Simulation summary

Compound, Symmetry, Case, Functional, Remark, "avg. 1NN radial relaxation around the defect (+ outward, − inward) [Å]", Maximum atomic displacement in the host lattice [Å]
orthorhombic Si8C7Ge, No. 38, "neutral antisite Ge on the Si sublattice (GeSi) (site 1 of 4), 32-atom cell", DFT-r2SCAN, -, 0.066, 0.074
hexagonal LaPd4B, No. 191, "neutral antisite Pd on the La sublattice (PdLa) (6-fold site), 36-atom cell", DFT-r2SCAN, -, -0.067, 0.376
CoNbGe2, P4/nmm, "neutral Nb vacancy, 32-atom cell", DFT-r2SCAN, -, -0.033, 0.081
trigonal ZrNb3CN3, No. 156, "neutral antisite C on the N sublattice (CN) (site 1 of 3), 32-atom cell", DFT-r2SCAN, -, -0.013, 0.017
Sr3Ca5, R-3m, "neutral Sr vacancy (next to 12 Sr), 32-atom cell", DFT-r2SCAN, -, -0.006, 0.074
monoclinic Y3Sc5N8, No. 8, "neutral N-site vacancy (VN) (site 5 of 8), 32-atom cell", DFT-r2SCAN, -, 0.068, 0.115
CrFeCo2, P4/mmm, "neutral Co-on-Cr antisite, 32-atom cell", DFT-r2SCAN, "doubtful: the run may have ended in a false, metastable or unconverged electronic or spin state", -0.011, 0.017
CsNiC2N2Br, I4/mmm, "neutral N vacancy, 28-atom cell", DFT-r2SCAN, doubtful: the result may have an error that comes from the set-up or the analysis, -0.145, 0.280
Ca2VO3, Immm, "neutral V-on-Ca antisite, 36-atom cell", DFT-HSE06, -, -0.090, 0.093
cubic W3Ge, No. 223, "neutral W-site vacancy (VW), 32-atom cell", DFT-r2SCAN, -, -0.049, 0.160
Ga4Al2P3As3, Pm, "neutral Ga-on-As antisite (site 2 of 3), 24-atom cell", DFT-r2SCAN, -, 0.017, 0.053
orthorhombic ordered PbS0.75Se0.25, No. 65, "neutral Pb-site vacancy (VPb) (site 2 of 4), 32-atom cell", DFT-r2SCAN, -, 0.154, 0.188
tetragonal Mg4Ag3In, No. 123, "neutral In-site vacancy (VIn), 64-atom cell", DFT-r2SCAN, -, -0.081, 0.198
orthorhombic Zr3IrN, No. 63, "neutral N-site vacancy (VN), 30-atom cell", DFT-r2SCAN, -, 0.076, 0.103
triclinic GeSi3C3Sn, No. 1, "neutral C-site vacancy (VC) (site 1 of 6), 32-atom cell", DFT-r2SCAN, -, 0.105, 1.225
trigonal WMoCuAl9, No. 149, "neutral antisite Cu on the Al sublattice (CuAl) (site 1 of 4), 36-atom cell", DFT-r2SCAN, -, -0.029, 0.130
tetragonal Ba2AgZn3In4, No. 115, "neutral antisite Ba on the In sublattice (BaIn) (site 2 of 3), 30-atom cell", DFT-r2SCAN, -, 0.324, 0.354
tetragonal CoPtNi2, No. 123, "neutral Ni-site vacancy (VNi), 32-atom cell", DFT-r2SCAN, -, -0.025, 0.062
rhombohedral Pd7Ag6, No. 166, "neutral Ag-site vacancy (VAg) (16-fold site), 52-atom cell", DFT-r2SCAN, -, -0.013, 0.191
monoclinic CaRhGe2, No. 12, "neutral Rh-site vacancy (VRh), 32-atom cell", DFT-r2SCAN, -, 0.096, 0.361
tetragonal Co6AlSi, No. 123, "neutral Si-site vacancy (VSi), 32-atom cell", DFT-PBEsol, -, -0.054, 0.079
rhombohedral K3Ag3Sb2, No. 166, "neutral Ag-site vacancy (VAg), 32-atom cell", DFT-r2SCAN, -, 0.121, 0.184
monoclinic Zn6S2SeTe3, No. 8, "neutral Zn-site vacancy (VZn) (site 6 of 6), 36-atom cell", DFT-r2SCAN, -, -0.134, 0.233
monoclinic ordered Si0.5Ge0.5, No. 5, "neutral Ge-site vacancy (VGe) (site 3 of 3), 30-atom cell", DFT-r2SCAN, -, -0.264, 0.383